| crystal | system | functional | remark | quadrupole coupling C_Q of ⁶⁷Zn [MHz] | field-gradient asymmetry η |
|---|---|---|---|---|---|
| amorphous InZnO_x (In/Zn = 1/3) | Zn atom (bonded to 5 O; 3.66 Å from the defect) at interstitial H (charge -1; as H on metal; nearest metals Zn at 1.6 Å, Zn at 1.8 Å, In at 2.2 Å, Zn at 2.6 Å and Zn at 3.4 Å) | DFT (r2SCAN) | such values missed their lab check; a learned potential made the glass; usually not the lowest form at this charge; includes a lasting rearrangement of the glass | -8.6 | 0.47 |